Q: What does DFT-r2SCAN give for tetragonal InAlWO6 in P42nm, No. 102?
A: The volumetric mass density is 7.15 g/cm3, the signed distance to the hull of all other phases (positive above) is 34 meV atom⁻¹ and the E_coh per atom is 5.87 eV/atom.